First-principles data

crystal & space group & case & functional & remark & result \\
\hline
Dy2O3 & Ia-3 & interstitial F & r2SCAN & a lower state may be missing & unpaired electrons (charge +1) 0.0 \\
InAl3P4 & P-43m & Mo on In's site, an ordered alloy & r2SCAN & the spin is unsure & unpaired electrons (charge +1) 2; unpaired electrons (charge -1) 0.0; local moment on the Mo atom (charge +1, in its PAW sphere) 1.64 μB \\
monoclinic YAl3N4 & Cm, monoclinic & Pd at the Y position, chemically ordered alloy & r2SCAN & the spin is unsure & unpaired electrons (charge +3) 0.0; unpaired electrons (charge +2) 1; unpaired electrons (charge -1) 2; unpaired electrons (charge -2) 1; unpaired electrons (charge -3) 0.0; local moment on the Pd atom (charge +2, in its PAW sphere) 0.30 μB \\
LiNbO3-type LiTaO3 & - & Pd at the Ta position & r2SCAN & the spin is unsure & unpaired electrons (charge -4) 1; unpaired electrons (charge -5) 0.0; local moment on the Pd atom (charge +2, in its PAW sphere) 0.28 μB; local moment on the Pd atom (charge +1, in its PAW sphere) 0.33 μB; local moment on the Pd atom (charge -2, in its PAW sphere) 0.62 μB; local moment on the Pd atom (charge -3, in its PAW sphere) 1.33 μB \\
tetragonal MgZnSe2 & P-4m2, tetragonal & In at the Mg position, chemically ordered alloy & r²SCAN+rVV10 & - & unpaired electrons (charge +1) 0.0; unpaired electrons (charge 0) 1 \\
alpha-quartz GeO2 & P3_121, trigonal & vanadium at the Ge position & r2SCAN & - & unpaired electrons (charge +1) 0.0; unpaired electrons (charge 0) 1; unpaired electrons (charge -1) 2; local moment on the V atom (charge 0, in its PAW sphere) 0.93 μB; local moment on the V atom (charge -1, in its PAW sphere) 1.77 μB \\
tetragonal GaAlSb2 & P-4m2, tetragonal & As at the Al position, chemically ordered alloy & r²SCAN+rVV10 & - & unpaired electrons (charge +2) 0.0; unpaired electrons (charge +1) 1; unpaired electrons (charge 0) 0.0; local moment on the As atom (charge +1, in its PAW sphere) 0.05 μB \\
rhombohedral BaTiO3 & R3m & interstitial Ag & r2SCAN & the spin is unsure; a lower state may be missing & unpaired electrons (charge +3) 0.0; unpaired electrons (charge +2) 1; unpaired electrons (charge +1) 0.0; local moment on the Ag atom (charge +2, in its PAW sphere) 0.35 μB \\
cubic In3AlAs4 & P-43m, cubic & Mn interstitial, chemically ordered alloy & r²SCAN+rVV10 & a lower state may be missing & unpaired electrons (charge +2) 5; local moment on the Mn atom (charge +2, in its PAW sphere) 4.16 μB \\
MgZn7Se8 & F-43m & Pb on Zn's site, an ordered alloy, on the 4b site with 4 Se neighbours at a mean 2.47 Å & r2SCAN & - & unpaired electrons (charge +2) 0.0; unpaired electrons (charge +1) 1; unpaired electrons (charge 0) 0.0; local moment on the Pb atom (charge +1, in its PAW sphere) 0.10 μB \\
zircon-type ZrSiO4 & - & Ti interstitial & r2SCAN & the spin is unsure; a lower state may be missing & unpaired electrons (charge +4) 0.0; unpaired electrons (charge +3) 1; unpaired electrons (charge +2) 2; unpaired electrons (charge -1) 1; unpaired electrons (charge -2) 2; local moment on the Ti atom (charge +3, in its PAW sphere) 0.73 μB \\
GaAl7N8 & Cm & Sr on Al's site, an ordered alloy, on the 2a site with 4 N neighbours at a mean 1.90 Å & r2SCAN & - & unpaired electrons (charge 0) 1; unpaired electrons (charge -1) 0.0 \\
HfZrO4 & P-1, triclinic & W interstitial, chemically ordered alloy & r2SCAN & the spin is unsure; a lower state may be missing & unpaired electrons (charge -2) 0.0 \\
hexagonal CdSe & - & K at the Cd position & r²SCAN+rVV10 & - & unpaired electrons (charge 0) 1; unpaired electrons (charge -1) 0.0 \\
wurtzite BeO & P6_3mc, hexagonal & Na at the Be position & r2SCAN & - & unpaired electrons (charge 0) 1; unpaired electrons (charge -1) 0.0 \\
Al2SbAs & P-4m2 & interstitial P, an ordered alloy & r²SCAN+rVV10 & the spin is unsure; a lower state may be missing & unpaired electrons (charge +1) 0.0; unpaired electrons (charge 0) 1; unpaired electrons (charge -1) 0.0; local moment on the P atom (charge 0, in its PAW sphere) 0.14 μB \\
zinc-blende CdTe & F-43m & Mo on Cd's site & r²SCAN+rVV10 & the spin is unsure & unpaired electrons (charge +2) 2; unpaired electrons (charge +1) 3 \\
cubic SrTiO3 & Pm-3m & vanadium (V, which isn't a vacancy) on Ti's site & r2SCAN & - & unpaired electrons (charge +1) 0.0; unpaired electrons (charge 0) 1; unpaired electrons (charge -1) 2; unpaired electrons (charge -2) 3; local moment on the V atom (charge 0, in its PAW sphere) 0.90 μB; local moment on the V atom (charge -1, in its PAW sphere) 1.56 μB \\
luzonite Ga3AlAs4 & - & Ni at the Al position, chemically ordered alloy & r2SCAN & - & unpaired electrons (charge 0) 3; unpaired electrons (charge -1) 2; unpaired electrons (charge -2) 1; local moment on the Ni atom (charge 0, in its PAW sphere) 1.29 μB; local moment on the Ni atom (charge -1, in its PAW sphere) 1.19 μB; local moment on the Ni atom (charge -2, in its PAW sphere) 0.73 μB \\
rutile MgF2 & P42/mnm & interstitial Ni & r2SCAN & a lower state may be missing & unpaired electrons (charge +2) 2; unpaired electrons (charge +1) 1; unpaired electrons (charge 0) 0.0; unpaired electrons (charge -1) 1; unpaired electrons (charge -2) 0.0; local moment on the Ni atom (charge +2, in its PAW sphere) 1.72 μB \\
zinc-blende CdS & - & Bi at the Cd position & r2SCAN & - & unpaired electrons (charge +1) 0.0; unpaired electrons (charge 0) 1 \\
cubic InAl3As4 & P-43m, cubic & Cu interstitial, chemically ordered alloy & r2SCAN & the spin is unsure; a lower state may be missing & unpaired electrons (charge +1) 0.0; unpaired electrons (charge 0) 1; unpaired electrons (charge -1) 0.0; local moment on the Cu atom (charge 0, in its PAW sphere) 0.13 μB \\